Computed values

r2SCAN+rVV10 run on cubic Cu3Ti (space group Pm-3m, No. 221) finished: net moment = 0.4 μB per atom
r2SCAN run on orthorhombic CuGePSe (space group Pca2_1, No. 29) finished: net moment = 0.0 μB per atom
r2SCAN run on orthorhombic Al2CuTb (space group Cmcm, No. 63) (remark: 4f moments left out) finished: net moment = 0.0 μB per atom
r2SCAN run on orthorhombic Ga3Cu2Nd3 (space group Cmcm, No. 63) (remark: 4f moments left out) finished: net moment = 0.0 μB per atom
r2SCAN run on monoclinic InCl3 (space group C2/m, No. 12) finished: net moment = 0.0 μB per atom
PBEsol run on orthorhombic Rh2SrB2 (space group Fddd, No. 70) finished: net moment = 0.0 μB per atom
r2SCAN run on hexagonal Ir6DyB4 (space group P6/mmm, No. 191) (remark: 4f moments left out) finished: net moment = 0.0 μB per atom
r2SCAN run on monoclinic Ni3CoSi4 (space group P2_1/m, No. 11) finished: net moment = 0.0 μB per atom
HSEsol run on rhombohedral GeTe finished: net moment = 0.0 μB per atom
r2SCAN run on orthorhombic Au4La3Li4 (space group Immm, No. 71) finished: net moment = 0.0 μB per atom
r2SCANh run on hexagonal Ti4ZnN3 (space group P6_3/mmc, No. 194) finished: net moment = 0.0 μB per atom
r2SCAN run on L12 GaPt3 finished: net moment = 0.0 μB per atom
r2SCAN run on monoclinic Al2Zn2S5 (space group C2, No. 5) finished: net moment = 0.0 μB per atom
vdW-DF3-opt2 run on monoclinic AuAgS2 (space group C2/m, No. 12) finished: net moment = 0.0 μB per atom
r2SCAN+U run on orthorhombic TaCrO4 (space group Cmmm, No. 65) finished: net moment = 0.0 μB per atom
r2SCAN+rVV10 run on orthorhombic SnCu2BaSe4 (space group Ama2, No. 40) finished: net moment = 0.0 μB per atom
r2SCAN run on tetragonal PtKN (space group P4_2/mmc, No. 131) finished: net moment = 0.0 μB per atom
r2SCAN+rVV10 run on NiAgSn2 (space group P-3m1) finished: net moment = 0.0 μB per atom
r2SCAN+rVV10 run on BaCu2Al3 (space group Cmcm) finished: net moment = 0.0 μB per atom
r2SCAN run on tetragonal AlCuNi6 (space group P4/mmm, No. 123) finished: net moment = 0.4 μB per atom
r2SCAN+rVV10 run on monoclinic CdGeSbP (space group Cc, No. 9) finished: net moment = 0.0 μB per atom
r2SCAN run on tetragonal Zr21S8 (space group I4/m, No. 87) finished: net moment = 0.0 μB per atom
r2SCAN run on cubic Al4NiZnO8 (space group F-43m, No. 216) (remark: the magnetic order is undecided) finished: net moment = 0.1 μB per atom
r2SCAN+rVV10 run on CsAuGeSe3 (space group C2/m) finished: net moment = 0.0 μB per atom
r2SCAN+rVV10 run on cubic Sc4Sb3 (space group I-43d, No. 220) finished: net moment = 0.4 μB per atom
r2SCAN run on alpha-AlNaO2 finished: net moment = 0.0 μB per atom
r2SCAN run on tetragonal PdTh2 (space group I4/mcm, No. 140) finished: net moment = 0.0 μB per atom
r2SCAN+rVV10 run on tetragonal NbTi2AlSr4O12 (space group I4/mmm, No. 139) finished: net moment = 0.0 μB per atom
r2SCAN run on Cs8In2O7 (space group P21/c) finished: net moment = 0.0 μB per atom
PBE0 run on Pb8Ge7MoF48 (space group P-1) (remark: the magnetic order is undecided) finished: net moment = 0.0 μB per atom
r2SCAN run on cubic ordered NbW0.5Mo0.5 (space group Fm-3m, No. 225) finished: net moment = 0.0 μB per atom
r2SCAN+U run on triclinic Ti3Fe9O16 (space group P-1, No. 2) finished: net moment = 0.1 μB per atom